{"compound": "Si (elemental silicon)", "system": "(C_i + C_i) complex, charge -1, spin 1/2, about Cs symmetry, nucleus: Si with 1 C at 1.79 Å and 3 Si at 2.33 to 2.38 Å, 1.79 Å from the atom with the most spin", "method": "DFT-HSE06", "local spin population from Voronoi analysis [electrons]": 0.014, "site-projected net spin of s character (PAW sphere) [electrons]": -0.004, "spin-up minus spin-down p occupation in the atom's PAW sphere [electrons]": -0.011, "atomic d spin population ρ_d (PAW sphere) [electrons]": 0.013}
{"compound": "4H-SiC", "space_group": "P63mc", "system": "Fe on Si's site, 4H polytype, charge -2, spin 2, on the hexagonal site of Si, about Cs symmetry, nucleus: C with 3 Si at 1.81 to 1.82 Å and 1 Fe at 2.05 Å, 2.05 Å from the atom with the most spin", "method": "r2SCAN on HSE06 geometries", "remark": "sensitive to the k-mesh", "local spin population from Voronoi analysis [electrons]": 0.061}